DFT results

| Formula | Space group | System | Theory | Remark | Result |
|---|---|---|---|---|---|
| Pd2Ni3PtSi4 | Amm2 | - | LDA | - | electronic density of states near the Fermi level (within about 0.4 eV) 0.196 states/eV per atom |
| In2Al2GaAs4Sb | Imm2 | - | WC | doubtful: it includes the strain energy of another functional's geometry | energy of mixing ΔE_mix (reference states: In2Ga3As4Sb and In2Al3As4Sb, both in space group Imm2) -4.247 meV per atom |
| M-YTaO4 | C2/c | As substituting for O (3-fold site), 1 in 16 | r2SCAN | doubtful: differences from other cells or methods may come from unequal k-meshes, smearings or other settings | maximum local spin moment 0.323 μB |
| In2AuSc3 | P4/mmm | Zn atom occupying an In lattice site (Zn_In), sublattice concentration 1/8 | HSE06 | - | electronic density of states near the Fermi level (within about 0.4 eV) 0.518 states/eV per atom |
| Pd3W (100) surface | Pmmn | film thickness 9.0 Å | PBEsol | - | E_surf 2.18 J/m2 |
| Sn2CuPdLa (100) surface | P2_1/m | film thickness 9.1 Å | r2SCAN+SOC | - | work function 4.13 eV |
| Au2ZrMg3 | Pmc2_1 | neutral Zr antisite on the Mg site (Zr_Mg) (next to 5 Au, 4 Mg and 4 Zr), simulation box of 24 atoms | PBEsol | - | average outward relaxation of the first-neighbor shell around the defect 0.025 Å; maximum change in position of a host atom 0.141 Å |
| In6TiSc5 (001) surface | Immm | film thickness 13.3 Å | HISS | - | net magnetic moment μ 0.25 μ_B/atom |
| ordered In0.5Ga0.5Bi (110) surface | C2/m | film thickness 12.8 Å | HSE06 | doubtful | electronic density of states near the Fermi level (within about 0.2 eV) 0.335 states/eV per atom |
| ordered PtS0.75Te1.25 | P3m1 | - | r2SCAN+D3(BJ) | - | unit cell dimension a 3.875 Å; lattice parameter c 20.52 Å |
| InSc5YN7 | Cm | neutral interstitial Li atom (Li_i), simulation box of 28 atoms | r2SCAN | - | maximum change in position of a host atom 0.298 Å |
| 1T-NbTe2 | P-3m1 | sheet, 1 layer | LDA | - | ΔE_f -0.37 eV per atom |
| HfTaV2Ge2 | P4mm | neutral Hf-on-V antisite, 24-atom cell, from the pure elements | r2SCAN | - | E_f 0.67 eV |
| Ba2Ir3O9 | I23 | - | PBEsol+U | - | electronic density of states near the Fermi level (within about 0.4 eV) 0.549 states/eV per atom |
| Ca6Ge2O | P2_1/c | neutral missing Ca atom (V_Ca) (site 2 of 3), simulation box of 36 atoms | PBEsol | - | theoretical largest gap near E_F 0.387 eV; theoretical gap between the highest occupied and lowest unoccupied levels 0.000 eV |
| Nb4Ba5LiO15 | R-3m | neutral Nb self-interstitial (Nb_i), 25 atoms per supercell, pure elements as reference | HSE06 | doubtful: it includes the strain energy of another functional's geometry | E_f 4.23 eV |